At the DFT-PBEsol level, Y substituting for Ti in Ti3Ni4 (R-3) (1 in 12) shows a substitutional energy of 0.68 eV. At the DFT (LDA) level, the point defect Sb_S (next to 2 In and 1 Sc) in ScInS3 (scandium indium sulfide) (Cc) (1 in 18) shows a calculated energy gap between occupied and unoccupied states of 0.000 eV. At the HISS level, the neutral point defect V_Ti (6-fold site) in BaTi2AlO6 (barium titanium aluminum oxide) (Cm) (30-atom cell) (remark: doubtful: the cell, or its vacuum, may be too small for this result) shows a calculated width of the largest electronic gap close to EF of 3.431 eV, a calculated energy gap between occupied and unoccupied states of 3.431 eV and a maximum atom-resolved spin moment of 0.484 Bohr magnetons. At the HISS level, a (11-20)-oriented surface of ordered LiBa0.5Sr0.5Sb (P-3m1) (4.8 Å film) shows an E_vac − E_VBM of 3.51 eV.